Simulation summary

compound & space group & case & theory & remark & result \\
\hline
amorphous In-Ga-Zn oxide (In:Ga:Zn = 10:1:1) & - & O atom (of a hydroxyl; neighbours Zn at 2.13 Å (which has 5 O), In at 2.20 Å (6 O), In at 2.28 Å (5 O); H at 1.003 Å; 1.0 Å from the defect) at interstitial H (charge +1; as a hydroxyl; nearest metals Zn at 2.4 Å, In at 2.6 Å, Ga at 2.6 Å, In at 2.7 Å and In at 2.8 Å) & HSE06 ΔSCF on r2SCAN geometries & a learned potential made the glass; without the cell's charged background, about 0.2 eV higher per unit of positive charge & core-level O 1s binding-energy shift (relative to its element's mean in the defect-free film) 1.60 eV \\
InGaZnO4 & P2/m & Hf on In's site next to Hf on In's site, Ga and Zn ordered in rows, charge +2, on the In site with 6 O at 2.17 to 2.23 Å, atom: O with 1 Zn at 2.08 Å, 2 Hf at 2.09 to 2.18 Å and 1 In at 2.19 Å, 2.1 Å from the defect & r2SCAN ΔSCF & such values missed their lab check & core-level O 1s binding-energy shift (relative to the same site in the perfect crystal) 0.70 eV; core-level O 1s binding-energy shift (relative to the mean over O's sites in the perfect crystal) 0.46 eV; initial-state part of the O 1s shift (relative to the same site in the perfect crystal) 0.53 eV; final-state (screening) part of the O 1s shift (relative to the same site in the perfect crystal) 0.17 eV \\
HfO2 on Si(001) & - & O atom (bonded to 2 Si at 1.66 to 1.67 Å with an angle of 141°; 0.1 Å into the amorphous HfO2 from the interface) in a stack & r2SCAN ΔSCF on HSE06 geometries & atoms' shifts narrowly missed their lab check; one small model of the interface & core-level O 1s binding-energy shift (relative to the mean line inside the amorphous HfO2) 1.05 eV \\
Ru(0001), with a quarter layer of O in hcp hollows (2×2) & - & O atom (bonded to H and C; donating an H bond to O) of intact adsorbed acetic acid, coverage 0.99 per nm² & PBEsol ΔSCF on r2SCAN+rVV10 geometries & not checked against measurements & core-level O 1s binding-energy shift (relative to O bonded to H and C in gaseous AcOH, after adding the adsorbate-free surface's work function) -1.64 eV \\
amorphous In-Ga-O with In:Ga = 3:1 & - & O atom (neighbours In at 2.12 Å (which has 5 O), In at 2.14 Å (5 O), In at 2.16 Å (6 O), In at 2.34 Å (7 O)), melt-quench model no. 1, without defects & r2SCAN ΔSCF & not checked against measurements; a learned potential made the glass & core-level O 1s binding-energy shift (relative to its element's mean in the defect-free film) -0.18 eV \\
Ir(111) slab with a p(2×2) array of O adatoms in threefold fcc positions (¼ monolayer) & - & O atom (bonded to H and C; donating an H bond to O) of intact adsorbed HCOOH, surface coverage 0.98 nm⁻² & RPBE ΔSCF on r2SCAN+rVV10 geometries & not checked against measurements & core-level O 1s binding-energy shift (relative to O bonded to H and C in gaseous HCOOH, after adding the adsorbate-free surface's work function) -2.02 eV \\
model 2 of the SiO$_{2}$/Si(001) interface & - & O atom (bonded to 2 Si at 1.63 to 1.65 Å with an angle of 157°; 4.6 Å from the defect's centre; 0.5 Å into the amorphous SiO2 from the interface) at a regular Si-Si bond with added 2 F (charge 0; 1.1 Å into the Si from the interface) in a stack & r2SCAN ΔSCF on HSE06 geometries & atoms' shifts narrowly missed their lab check; one small model of the interface & core-level O 1s binding-energy shift (relative to the same atom without the defect) -0.07 eV \\
rock-salt MgO & - & vacancy–F complex (V$_{\mathrm{Mg}}$–F$_{\mathrm{O}}$), charge -1, atom: O with 5 Mg at 1.98 to 2.05 Å, 2.2 Å from the defect & r2SCAN ΔSCF & such values missed their lab check & core-level O 1s binding-energy shift (relative to the perfect crystal) -1.16 eV; initial-state part of the O 1s shift (relative to the perfect crystal) -1.24 eV; final-state (screening) part of the O 1s shift (relative to the perfect crystal) 0.08 eV \\
GeO2 on Ge(001) (model 2) & - & O atom (bonded to 2 Ge at 1.73 Å with an angle of 154°; 4.9 Å into the amorphous GeO2 from the interface) in a stack & HSE06 ΔSCF & atoms' shifts narrowly missed their lab check; one small model of the interface & core-level O 1s binding-energy shift (relative to the mean line inside the amorphous GeO2) 0.12 eV \\
a-InGaZnO (In:Ga:Zn = 3:1:2) & - & O atom (neighbours Ga at 1.88 Å (which has 5 O), In at 2.15 Å (6 O), In at 2.18 Å (5 O); 3.52 Å from the defect) at interstitial H (charge -1; as H on metal; nearest metals Zn at 1.8 Å, In at 1.9 Å, Zn at 2.5 Å, In at 2.7 Å and Ga at 3.3 Å) & LAK ΔSCF on r2SCAN geometries & not checked against measurements; a learned potential made the glass; usually not the lowest form at this charge; includes a lasting rearrangement of the glass; without the cell's charged background, about 0.2 eV higher per unit of positive charge & core-level O 1s binding-energy shift (relative to its element's mean in the defect-free film) -0.23 eV \\
amorphous In-Zn oxide (In:Zn = 5:1) & - & O atom (of a hydroxyl; neighbours In at 2.13 Å (which has 6 O), In at 2.42 Å (5 O), In at 2.50 Å (6 O), In at 2.62 Å (5 O); H at 1.014 Å; 1.01 Å from the defect) at interstitial H (charge -1; as a hydroxyl; nearest metals In at 2.5 Å, In at 2.6 Å, In at 2.6 Å, In at 2.7 Å and In at 3.0 Å) & LAK ΔSCF on r2SCAN geometries & a learned potential made the glass; it may ionize in a larger cell; metals trap two of the electrons, and in HSE06 such forms are almost never as stable as charge +1; includes a lasting rearrangement of the glass; without the cell's charged background, about 0.2 eV higher per unit of positive charge & core-level O 1s binding-energy shift (relative to its element's mean in the defect-free film) 0.54 eV \\
a-InGaZnO (In:Ga:Zn = 4:2:3) & - & O atom (neighbours Ga at 1.92 Å (which has 4 O), Zn at 1.96 Å (3 O), Zn at 2.00 Å (4 O), Zn at 2.13 Å (4 O); 2.62 Å from the defect) at an O vacancy holding one H (charge +1; as H on metal; the missing O was bonded to 2 In and 2 Zn; nearest metals In at 2.0 Å, Zn at 2.2 Å, In at 2.3 Å, Zn at 2.6 Å and In at 3.4 Å) & HSE06 ΔSCF on r2SCAN geometries & not checked against measurements; a learned potential made the glass; without the cell's charged background, about 0.2 eV higher per unit of positive charge & core-level O 1s binding-energy shift (relative to its element's mean in the defect-free film) 0.52 eV \\